Calculated properties

According to r2SCAN+U, rhombohedral Ca₂AcUO₆ (space group R3, #146) has an other spins edge below the valence band top of 1.29 eV and an other spins edge above the conduction band bottom of 0.21 eV.

At the r2SCAN+rVV10 level, monoclinic MgUI₆ (space group C2/c, #15) shows an other spins edge below the valence band top of 0.63 eV and an other spins edge above the conduction band bottom of 0.97 eV.

At the r2SCAN+U level, monoclinic Na₃CeI₄Br₂ (space group C2, #5) shows an other spins edge below the valence band top of 0.55 eV and an other spins edge above the conduction band bottom of 0.87 eV.

According to r2SCAN+rVV10, monoclinic C₄H₁₂N₂NiO₆S₂ (space group P2₁/c, #14) has an other spins edge below the valence band top of 0.48 eV and an other spins edge above the conduction band bottom of 2.43 eV.